Calculated properties

A surface Ga atom (bonded to 4 O, and to O of the adsorbate; 2.4 Å below the adsorbate-free surface's top heavy atom) beside intact adsorbed HCOOH on amorphous InGaZnO4 with 6.9 OH per nm² (coverage 0.86 per nm²) was studied in r²SCAN+rVV10 (remark: one small patch, and a learned potential made the glass; the surface is metastable, as it has a lower form), where its shortest bond length Ga-O equals 1.85 Å, its longest bond length Ga-O equals 1.94 Å and its bond length Ga-O (to the adsorbate) equals 2.19 Å.